Calculated properties

Task: estimate the rev-vdW-DF2 result for surface decomposition of CHNH2* to CNH2* + H* on the Si termination of Mo5Si3(110).
Answer: C-H distance in the transition state (breaking bond) 1.59 Å, magnitude of the transition state's imaginary frequency (rigid slab) 735 cm-1, net Bader charge on the adsorbate in the transition state -0.44 e and zero-point correction to the forward barrier -0.18 eV

Task: estimate the rev-vdW-DF2 result for CH2CC(O)O* + O* -> CHCC(O)O* + OH* on Ir (100).
Answer: C-H distance in the transition state (breaking bond) 1.49 Å, H-O distance in the transition state (forming bond) 1.12 Å, magnitude of the transition state's imaginary frequency (rigid slab) 870 cm-1, net Bader charge on the adsorbate in the transition state -1.43 e and zero-point correction to the forward barrier -0.14 eV